{"formula": "ordered Hf0.5Ti0.5O2 (100) surface", "sg": "Pmma, No. 51", "case": "7.8 Å slab", "xc": "DFT (r2SCAN)", "remark": "doubtful: it includes the strain energy of another functional's geometry", "surface formation energy [J/m²]": 0.96}
{"formula": "orthorhombic InS (010) surface", "case": "10.7 Å slab", "xc": "DFT-PBEsol", "surface formation energy [J/m²]": 0.76}
{"formula": "ZrSi2", "sg": "Cmcm", "case": "(001) surface, 7.4 Å film", "xc": "PET-OMAD-S (machine-learned potential)", "surface formation energy [J/m²]": 1.72}
{"formula": "GeO4Zr (100) surface", "sg": "C2/m, No. 12", "case": "5.6 Å slab", "xc": "DFT-PBEsol", "surface formation energy [J/m²]": 0.67}
{"formula": "AuBr3Cs perovskite (100) surface", "sg": "I4/mmm, No. 139", "case": "15.9 Å slab", "xc": "DFT-PBE", "surface formation energy [J/m²]": 0.08}
{"formula": "AgO (101) surface", "sg": "P4_2/mmc, No. 131", "case": "8.3 Å slab", "xc": "SevenNet-l3i5 (machine-learned potential)", "surface formation energy [J/m²]": 0.36}
{"formula": "MoN2Nb (11-20) surface", "sg": "P-6m2, No. 187", "case": "8.7 Å slab", "xc": "DFT-PBE", "remark": "doubtful: it includes the strain energy of another functional's geometry", "surface formation energy [J/m²]": 2.09}
{"formula": "Ca2NCl", "sg": "P-3m1", "case": "(11-20) surface, 3.6 Å film", "xc": "DFT-PBEsol", "surface formation energy [J/m²]": 0.79}
{"formula": "MoN", "sg": "P63/mmc", "case": "(10-10) surface, 7.4 Å film", "xc": "DFT-PBE", "remark": "doubtful: it includes the strain energy of another functional's geometry", "surface formation energy [J/m²]": 2.14}
{"formula": "PbSeSnTe (11-20) surface", "sg": "R3m, No. 160", "case": "4.4 Å slab", "xc": "DFT-PBE", "remark": "doubtful: it includes the strain energy of another functional's geometry", "surface formation energy [J/m²]": 0.16}
{"formula": "monoclinic CoGe (100) surface", "sg": "C2/m, No. 12", "case": "5.7 Å slab", "xc": "DFT-PBEsol", "surface formation energy [J/m²]": 2.03}
{"formula": "TiAlO3", "sg": "R3c", "case": "(11-20) surface, 4.9 Å film", "xc": "DFT (LDA)", "surface formation energy [J/m²]": 1.67}
{"formula": "As2BeGe (11-20) surface", "sg": "P3m1, No. 156", "case": "3.8 Å slab", "xc": "PET-MAD-S 1.6 (machine-learned potential)", "surface formation energy [J/m²]": 0.63}
{"formula": "w-AlN (11-20) surface", "case": "9.3 Å slab", "xc": "DFT-PBEsol", "surface formation energy [J/m²]": 2.41}
{"formula": "ordered W0.5Mo0.5B2 (11-20) surface", "sg": "R3m, No. 160", "case": "9.0 Å slab", "xc": "DFT-PBE", "remark": "doubtful: it includes the strain energy of another functional's geometry", "surface formation energy [J/m²]": 3.05}
{"formula": "ordered Sn0.5Ge0.5S0.5Se0.5 (11-20) surface", "sg": "R3m, No. 160", "case": "6.0 Å slab", "xc": "DFT (LDA)", "remark": "doubtful: it includes the strain energy of another functional's geometry", "surface formation energy [J/m²]": 0.49}